{"compound": "a free-standing (110) film of 2 cation layers cut from tetragonal (P42/nmc) ZrO2", "system": "indexed on a 3.6 × 3.6 × 5.2 Å cell, with 2 H2O taken up on each face per 26 Å² cell", "method": "r2SCAN+rVV10", "remark": "not checked against measurements; sensitive to the arrangement of H; the k-mesh can miss a band edge", "electron affinity from the bulk CBM, averaged over both surfaces [eV]": 1.46}
{"compound": "freestanding (111)-oriented HfO2 thin film 8 cation layers thick, cut from the ferroelectric orthorhombic Pca2_1 phase", "system": "polar axis ∥ c, H2O adsorbed on both sides (4 per side per 45 Å² cell), the positive side losing 1 H⁺ per cell to the negative side", "method": "one-shot HSE06 on r2SCAN+rVV10 orbitals and geometries", "remark": "not checked against measurements; the lowest empty level may be a vacuum state; some molecules are loosely bound and turn easily; sensitive to the arrangement of H; the k-mesh can miss a band edge", "electron affinity χ of the positively poled surface [eV]": 1.74, "E_vac − E_CBM at the negative polar face [eV]": 0.55, "calculated band gap (counting any surface states) [eV]": 5.20}
{"compound": "t-Hf0.5Zr0.5O2 (101) slab in vacuum (P42/nmc, 3 cation layers)", "system": "indices based on a 3.6 × 3.6 × 5.2 Å unit cell, layered Hf/Zr ordering, bare surfaces", "method": "HSE06 on r2SCAN+rVV10 geometries", "remark": "not checked against measurements; it may have no barrier to the lower form; only metastable; the k-mesh can miss a band edge", "EA (bulk band edge, higher-vacuum-level surface) [eV]": 2.39, "electron affinity from the bulk CBM at the surface with the lower vacuum level [eV]": 2.36}
{"compound": "freestanding (100) film of orthorhombic TiO2 (brookite, space group Pbca) with a thickness of 5 cation layers", "system": "indexed with a = 9.2 Å, b = 5.4 Å, c = 5.1 Å, no adsorbates", "method": "one-shot HSE06 on r2SCAN+rVV10 orbitals and geometries", "remark": "not checked against measurements; one-shot gaps come out too wide in this compound; the k-mesh can miss a band edge", "EA (bulk band edge, higher-vacuum-level surface) [eV]": 4.66, "electron affinity from the bulk CBM at the surface with the lower vacuum level [eV]": 4.50}
{"compound": "5-cation-layer CeO2(111) slab (fluorite, Fm-3m) in vacuum", "system": "7 H2O adsorbed on each surface per 51 Å² cell", "method": "one-shot HSE06 on r2SCAN+rVV10 orbitals and geometries", "remark": "not checked against measurements; some molecules are loosely bound and turn easily; sensitive to the arrangement of H; one-shot gaps come out too wide in this compound; the k-mesh can miss a band edge", "average electron affinity (EA) of the top and bottom surfaces [eV]": 2.08, "calculated band gap (counting any surface states) [eV]": 4.45}